Calculated properties

[r²SCAN+rVV10] Tl2SiTe3 [P-1]: avg. Bader vol. (Tl) = 32.7 Å3, avg. Bader vol. (Si) = 15.6 Å3, avg. Bader vol. (Te) = 40.8 Å3
[r²SCAN+rVV10] C8H8ClN3O5Ru [P-1]: avg. Bader vol. (Ru) = 13.0 Å3, avg. Bader vol. (C) = 9.1 Å3, avg. Bader vol. (O) = 17.2 Å3, avg. Bader vol. (N) = 12.0 Å3, avg. Bader vol. (H) = 5.1 Å3, avg. Bader vol. (Cl) = 29.6 Å3
[r²SCAN] Ba2CaO2Cl2 [I4/mmm]: avg. Bader vol. (Ba) = 25.4 Å3, avg. Bader vol. (Ca) = 11.3 Å3, avg. Bader vol. (O) = 15.9 Å3, avg. Bader vol. (Cl) = 32.3 Å3
[r²SCAN] Ba2PdGa3Al4 [P-4m2]: avg. Bader vol. (Ba) = 25.9 Å3, avg. Bader vol. (Pd) = 27.9 Å3, avg. Bader vol. (Ga) = 27.8 Å3, avg. Bader vol. (Al) = 15.1 Å3
[r²SCAN] Ag6RhF12 [R-3]: avg. Bader vol. (Ag) = 17.5 Å3, avg. Bader vol. (Rh) = 11.5 Å3, avg. Bader vol. (F) = 13.3 Å3
[r²SCAN] HfPtAl [P-62c]: avg. Bader vol. (Hf) = 13.6 Å3, avg. Bader vol. (Pt) = 30.4 Å3, avg. Bader vol. (Al) = 8.1 Å3
[r²SCAN] Ba3Tb2IrO9 [P-3m1]: avg. Bader vol. (Ba) = 23.7 Å3, avg. Bader vol. (Tb) = 13.2 Å3, avg. Bader vol. (Ir) = 10.4 Å3, avg. Bader vol. (O) = 14.0 Å3
[r²SCAN] PdAu2Ga3 [Pmc21]: avg. Bader vol. (Pd) = 17.9 Å3, avg. Bader vol. (Au) = 20.9 Å3, avg. Bader vol. (Ga) = 13.6 Å3